DFT results

rSCAN gives InSc3O6 [Cm] (remark: doubtful: it includes the strain energy of another functional's geometry) a ΔEf of -3.3 eV/atom.

SevenNet-0 (machine-learned potential) gives NiPtCo [P3m1] (remark: not the ground state) a ΔEf of 0.0 eV/atom.